Computed values

[MACE-MPA-0 (machine-learned potential)] RhNiP in No. 189: volume = 12.1 Å³/atom
[r2SCAN] Cr2Mn3Al in No. 123: volume = 11.2 Å³/atom
[r2SCAN] TaRhNi in No. 194: phonon resistivity ρ_ph perpendicular to c at T = 300 K = 23.35 μΩ-cm, ρ_ph(300 K) along c = 27.37 μΩ-cm, electron-phonon coupling strength λ = 0.141, mean free path l_e of conduction electrons at 300 K = 13.25 nm
[r2SCAN] Y4Ag3AuTe2 in No. 44: DOS within ~0.4 eV of E_F = 0.813 states/eV per atom, G_Hill = 6.39 GPa, polycrystalline Young's modulus (Hill) = 18.55 GPa, highest zone-center phonon frequency of the computed cell = 220.1 cm-1, energy relative to the composition-weighted average of Y2Ag2Te and Y2Au2Te in their P-6m2 forms = -3.478 meV atom⁻¹, Poisson's ratio (Voigt–Reuss–Hill average) = 0.452